Simulation summary

According to r2SCAN meta-GGA, a Zn atom (neighbours O at 1.93, 1.95, 1.98 and 2.16 Å; nearest metal Ga at 2.76 Å; 4.8 Å from the defect) at an O vacancy (charge +1; the missing O was bonded to 2 Ga and 2 Zn; nearest metals Ga at 1.8 Å, Zn at 2.2 Å, Zn at 2.4 Å, Ga at 3.0 Å and Zn at 3.1 Å) in amorphous In-Ga-Zn oxide (In:Ga:Zn = 1:3:6) (remark: not checked against measurements; a learned potential made the glass; it may ionize in a larger cell; the isotropic part lacks core polarization; this form is never the stable one in HSE06) has a ⁶⁷Zn Fermi contact coupling constant of 34.6 MHz, a zinc-67 principal hyperfine parameter A of smallest magnitude of 32.8 MHz, a ⁶⁷Zn hyperfine coupling A_yy (intermediate-magnitude principal value) of 34.3 MHz and a largest-magnitude principal value of the ⁶⁷Zn hyperfine tensor of 36.8 MHz.
According to ωB97M-V//ωB97X-D3(BJ), the gas-phase dissociative ionization e⁻ + Si(nPr)Cl → SiCl + nPr⁺ (rearranged) + 2 e⁻ (remark: not checked against measurements) has a thermochemical threshold E_th(0 K) of 10.11 eV.
At the r²SCAN on HSE06 geometries level, interstitial Ga in wurtzite GaN [P63mc] (charge +2, spin 1/2, about C3v symmetry, nucleus: Ga with 3 N at 1.94 to 1.95 Å and 6 Ga at 2.43 to 2.51 Å, part of the defect and with the most spin) shows a C_Q(⁶⁹Ga) of -4.53 MHz and an integrated spin magnetization in the atom's Voronoi volume of 0.329 electrons.
According to ωB97M-V//ωB97X-D3(BJ), the gas-phase dissociative electron attachment e⁻ + TaCl5(PMe3) → TaCl4(PMe3)⁻ + Cl (remark: not checked against measurements) has a thermochemical threshold E_th(0 K) of 1.79 eV.
At the r²SCAN+rVV10 level, the reaction RuCpEt(CO)2 → C9H9O2Ru* + H* (by C-H scission; RuCpEt(CO)2 = dicarbonyl(cyclopentadienyl)(ethyl)ruthenium) on bare W(110) (1.13 nm² cell) (remark: this method missed its lab check on barriers) shows an E_TS − E_IS, with the adsorbed state as initial state (IS) of 0.17 eV and an apparent activation energy relative to the separated reactants of -4.34 eV.
At the binary-encounter-Bethe (BEB) theory on Hartree-Fock orbitals with an ωB97M-V threshold level, gaseous ScMe (name: methylscandium) (remark: not checked against measurements; its ionization threshold is unsure; Hartree-Fock's electronic state may differ from DFT's; spin-contaminated) shows an electron-impact ionisation rate coefficient for Maxwellian electrons at kT = 2 eV of 2e-15 m³/s, an electron-impact ionisation rate coefficient for Maxwellian electrons at kT = 3 eV of 7.9e-15 m³/s, an electron-impact ionisation rate coefficient for Maxwellian electrons at kT = 5 eV of 2.8e-14 m³/s and an electron-impact ionisation rate coefficient for Maxwellian electrons at kT = 10 eV of 9e-14 m³/s.
At the PBEsol on r²SCAN+rVV10 geometries level, a freestanding (111)-oriented ZrO2 thin film 5 cation layers thick, cut from the ferroelectric orthorhombic Pca2_1 phase (polar axis c, with 2 × (F⁻ added on the positive face and O replaced by F on the negative face) per 46 Å² cell) (remark: not checked against measurements) shows a polymorph energy of the bulk from which the slab was cut, measured from the monoclinic (P21/c) bulk of 52.3 meV per cation and an E_vac at the face with positive polarisation charge referenced to E_vac at the face with negative polarisation charge of 0.01 eV.
At the r²SCAN+rVV10 level, wurtzite ZnO with Na on 4.17% of the cation sites and B on 4.17% of the cation sites (stress-free, one quasi-random Zn44Na2B2O48 cell) shows a mean Z* of O normal to the c axis of -2.05 e and an average Born effective charge of O along the c axis of -2.10 e.
At the PBE0-D3(BJ)//ωB97X-D3(BJ) level, NH2⁻ formation from IrCl(NH2) by gas-phase DEA with loss of neutral IrCl (remark: not checked against measurements; a ground state's spin is unsure) shows a thermochemical threshold E_th(0 K) of 2.92 eV.
According to transition-state theory on optB88-vdW//r²SCAN+rVV10, the reaction O-H* + TiBr4 → O-TiBr3* + HBr on methylated amorphous SiO2 (a model of SiOCH), with 2.8 Si-CH3 and 1.4 OH per nm² (1.45 nm² cell, gas at 10 Pa) (remark: not checked against measurements; one patch of a glass that a learned potential made; the slab may have a lower form) has a k_B T² d ln k_des/dT for the gaseous product at 250 °C of 0.31 eV and a common logarithm of k_des in s⁻¹ for the volatile product at 250 °C of 10.9.
At the HSE06 hybrid DFT level, a Si-on-P substitution (SiP) in gallium phosphide (GaP) (charge -1) shows a d_Si–Ga (4 nearest Ga) of 2.35 Å and a Si–Ga stretching force constant for the 4 nearest Ga neighbors of 8.8 eV/Å².
At the HSE06 (partly with r²SCAN force constants) + T-matrix and Boltzmann transport level, Nb on Mg's site in MgO [Fm-3m] (neutral, 3 unpaired electrons) (remark: the same calculation in r2SCAN missed its lab check; leaves out scattering by the defect's spin or reorientation) shows a threshold defect concentration (10% decrease in lattice thermal conductivity κ_lat, 300 K) of 2.6e+19 cm^-3 and a threshold defect concentration (50% decrease in lattice thermal conductivity κ_lat, 300 K) of 4.5e+20 cm^-3.
At the r²SCAN+rVV10 level, the reaction Mo(C6H6)* + H2 → Mo(H2)* + C6H6 (with the co-reactant's H-H bond parted) on Mo(C6H6)* on a-Al2O3 (7.2 OH/nm², formed via Mo(C6H6)2 → Mo(C6H6)* + C6H6) (1.11 nm² cell) (remark: not checked against measurements; one patch of a glass that a learned potential made; the precursor's own reaction is doubtful; the slab has a lower form) shows a reaction energy from the separated reactants to the separated products of 1.04 eV.
At the RPBE + transition-state theory with r²SCAN vibrations level, AlCu3 [Pmmn] (0.2 at.% excess Cu, with the a axis shorter than b) (remark: the same calculation in r2SCAN missed its lab check on diffusion in compounds; leaves out a mechanism that could be faster; a lower path may exist) shows a -d ln D/d(1/k_BT) at 300 °C, D being the net-transport (not tracer) diffusivity of Cu along a of 1.68 eV, a log10 D_Cu (cm²/s) at 100 °C, ∥ a, net transport, not tracer of -23.8, a log10 D_Cu (cm²/s) at 300 °C, ∥ a, net transport, not tracer of -15.8 and a log10 D_Cu (cm²/s) at 400 °C, ∥ a, net transport, not tracer of -13.6.
According to r²SCAN-D4//ωB97X-D3(BJ), the reactant complex of the gas-phase reaction Ru(acac)2(CO) + SiH3OH → RuH(OSiH3)(acac)2(CO) (singlet; second reactant: a molecular model of a lone silanol, in its smallest model; surface modeled: silica; acac: acetylacetonate) (remark: not checked against measurements) has an enthalpy relative to the separated reactants at 298 K of -106.8 kJ/mol.
At the HSE06 hybrid DFT level, a regular O atom near the interface of amorphous HfO2 on amorphous InGaZn4O7 (5.5 Å into the amorphous HfO2 from interface 2, total charge +1, reaction: among the atoms of O-H, a step that breaks O-H, O-Hf, Hf-H and Hf-O and forms Ga-O, O-Hf, O-Hf, Hf-O, Hf-O, Hf-O and O-H) (remark: one path at one site in one model; an end point may not be fully relaxed; not checked against measurements) shows an energy of reaction (final minus initial state) of -1.35 eV.
According to LAK with a full core hole on r²SCAN geometries, an O atom (neighbours Zn at 1.96 Å (which has 4 O), Ga at 2.03 Å (5 O), In at 2.13 Å (5 O), In at 2.29 Å (6 O); 2.71 Å from the defect) at an O vacancy (charge +2; the missing O was bonded to 1 In, 1 Ga and 2 Zn; nearest metals Zn at 2.2 Å, Zn at 2.4 Å, In at 2.4 Å, Ga at 3.0 Å and In at 3.6 Å) in InGaZnO4 in the amorphous phase (remark: such values missed their lab check; a learned potential made the glass; includes a lasting rearrangement of the glass) has a defect-induced shift of the same atom's O K-edge onset of 0.27 eV and an O K-edge absorption centroid shift relative to the same atom without the defect of 0.28 eV.
According to r²SCAN-D4//ωB97X-D3(BJ), gaseous CF2BrI (name: bromodifluoroiodomethane) (remark: not checked against measurements) has an electron affinity (vertical) of 0.57 eV, an adiabatic electron affinity EA_ad of 1.79 eV and a vertical detachment energy (VDE) of the anion of 2.79 eV.
According to r²SCAN+rVV10, an I atom (bonded to 3 Cu of the surface) of reacted HI (split into I (on Cu) and H (on Cu)) on bare Cu(111) (coverage 1.14 per nm²) (remark: other products may be lower) has a distance from adsorbate I to the bonded surface Cu atom of 2.65 Å and a perpendicular height above the outermost heavy atom of the adsorbate-free substrate of 2.2 Å.
According to r2SCAN meta-GGA, an N atom (bonded to 5 Ti at 2.04 to 2.17 Å; in the electrode's outer plane) in a stack of amorphous HfO2 film with TiN(001) top and bottom electrodes and 5.2 × 10¹⁴ cm⁻² of extra oxygen (remark: one small model of the interface; the stack has a lower, rebuilt form) has a Bader atomic charge Q_B(N) in the electronic ground state of -1.68 e.
At the r2SCAN meta-GGA level, C on Si's site next to Hf on Si's site in beta-Si3N4 [P63/m] (charge 0, C1 but nearly Cs symmetry, local vibrational mode: the highest of 2, mainly a stretch of N-C) shows a harmonic vibrational wavenumber of 1327 1/cm, a harmonic frequency with ¹³C substituted for ¹²C at the defect C atom of 1297 1/cm and a ν̃_harm (¹⁴N → ¹⁵N at an N 1.35 Å from the defect C) of 1313 1/cm.
According to RPBE//rev-vdW-DF2, splitting of AlH2(CH2CHCH2)* into AlH2* + CH2CHCH2* on the mixed aluminum/rhodium-terminated RhAl(110) surface has a transition-state energy relative to the adsorbed reactant of 0.79 eV and a saddle-point energy with respect to the gaseous reactant of -1.65 eV.
According to HSE06 hybrid DFT, Cu4KAs2 [R-3m] (r2SCAN structure) has a Sharvin conductance per unit area through the (0001) plane of 0.0200 ×10¹⁵ S/m², a Sharvin conductance per unit area through the (10-10) plane of 0.444 ×10¹⁵ S/m², a Sharvin conductance per unit area through the (11-20) plane of 0.416 ×10¹⁵ S/m² and a Sharvin conductance per unit area through the (10-11) plane of 0.440 ×10¹⁵ S/m².
At the r2SCAN meta-GGA level, interfacial H in coherently matched Ir(111)/Ru(0001) (one solute atom per 0.77 nm², matched at 1:1 surface cells, rotated by 0°, Ru strained by 0.5% and 0.5%) (remark: this method missed its lab check; an idealized interface, with no sites tried inside the Ru; the conductor would break within itself first) shows a change in ideal work of separation per segregant atom, Rice-Wang thermodynamic model, segregant on the Ru fracture surface (negative if embrittling) of -1.37 eV and a Δ(2γ_int), solute on the Ru fracture surface of -0.29 J m⁻².
At the r2SCAN meta-GGA level, interstitial hydrogen close to the interface of a HfO2/SiO2 bilayer on (001)-oriented Si0.5Ge0.5 biaxially strained to the Si lattice constant (6.7 Å into the Si0.5Ge0.5 from interface 1, the upper (001) face of Si0.5Ge0.5 against SiO2, bonded to 1 Ge + 1 Si at charge +1, bonded to 1 Si at charge -1) (remark: one site in one model; includes a wider rearrangement of the stack; its depth differs with its charge; the same calculation in HSE06 missed its lab check) shows an ε(+1/-1) − E_VBM, Si0.5Ge0.5 of 0.08 eV.
At the ωB97M-V/C-PCM//B3LYP-D4 level, the aqueous etching reaction in which HF acts with ethanoic acid to split the Si–N bond of Si(NH2)3-N(SiH3)2 (a model cluster for Si3N4) (3 further explicit waters, etchant at 1 mol/L, its parts already together, associative path) (remark: this method missed its lab check; probably overstates the barrier, as another protonated group would leave first; another path, with a much lower barrier, may be taken instead; ωB97M-V's Si-N barriers are far below those from measured etch rates) shows a free energy of activation ΔG_act (25 °C, max. rise from reactants or any prior minimum, even off-path) of 89.3 kJ/mol and a log10 k (Eyring, per bond, k in s⁻¹, 25 °C, 1 M preassociated etchant) of -2.9.
At the LAK ΔSCF on r²SCAN geometries level, an O atom (neighbours Ga at 1.87 Å (which has 4 O), Zn at 1.97 Å (4 O), Zn at 2.02 Å (4 O), Zn at 2.05 Å (4 O); 3.07 Å from the defect) at an O vacancy holding one H (charge +1; as H on metal; the missing O was bonded to 4 Zn; nearest metals Zn at 1.8 Å, Zn at 2.0 Å, Zn at 2.5 Å, Zn at 3.0 Å and Ga at 3.0 Å) in gallium zinc oxide (amorphous, 1 Ga per 2 Zn) (remark: not checked against measurements; a learned potential made the glass; without the cell's charged background, about 0.2 eV higher per unit of positive charge) shows an O 1s binding energy relative to the average for oxygen in the defect-free film of 0.47 eV.
At the transition-state theory on rev-vdW-DF2//r²SCAN+rVV10 (no better than guessing on published processes) level, the initial uptake of HfCl4 after the inhibitor (dimethylamino)dimethyl(octyl)silane (100 Pa; a full layer wherever it stays) on bare W(110) versus amorphous Si3N4 with 4.3 NH2 and 4.3 NH per nm² (precursor at 10 Pa) (remark: this method missed its lab check on sticking probabilities; first steps on ideal surfaces, not a film's selectivity; one patch of a glass that a learned potential made; the limits are for a further step that takes 1 s or no time; the slab has a lower form; this approach missed its lab check on selectivity; uptake on Si3N4 may be too high; uptake on W(110) is rough) shows a lower bound on log10 of the ratio of uptake rates, W(110) to Si3N4, at 350 °C of -8.2 and a log10(uptake rate on W(110) / uptake rate on Si3N4) at 350 °C, upper limit of -6.4.
At the HSE06 ΔSCF on r²SCAN geometries level, an In atom (neighbours O at 2.17, 2.19, 2.23, 2.25 and 2.35 Å; H at 1.82 Å; nearest metal Zn at 3.08 Å; 1.82 Å from the defect) at an O vacancy holding two H (charge 0; as two H on metals; the missing O was bonded to 2 In and 1 Zn; nearest metals In at 2.1 Å, In at 2.1 Å, Zn at 2.2 Å, In at 3.2 Å and Zn at 3.2 Å) in amorphous In-Ga-Zn oxide (In:Ga:Zn = 5:1:3) (remark: not checked against measurements; a learned potential made the glass) shows an In 3d binding energy relative to the average for indium in the defect-free film of 0.06 eV.
At the DD-RSH-CAM level, interstitial C in tetragonal PbTiO3 [P4mm] (remark: a lower state may be missing; a further charge may be stable; this method missed its lab check) shows a maximum stable charge state, q_max of 4 e and a lowest charge state that is stable of -2 e.
According to optB88-vdW on rev-vdW-DF2 geometries, an ordered monolayer of the thiol C18H38S (R-SH → RS* + ½ H2, R = octadecyl) on pristine Pt(111) (5 molecules per nm², 1 per cell) (remark: not checked against measurements) has a ΔE_rxn per molecule (vs uncoated surface + gas, negative if favourable) of -3.35 eV.
At the r²SCAN with spin–orbit coupling level, Sn5Na [P-421m] (r2SCAN structure) shows a Sharvin conductance per unit area through the (001) plane of 0.0336 ×10¹⁵ S/m², a Sharvin conductance per unit area through the (100) plane of 0.271 ×10¹⁵ S/m², a Sharvin conductance per unit area through the (110) plane of 0.319 ×10¹⁵ S/m², a Sharvin conductance per unit area through the (101) plane of 0.225 ×10¹⁵ S/m² and a Sharvin conductance per unit area through the (111) plane of 0.288 ×10¹⁵ S/m².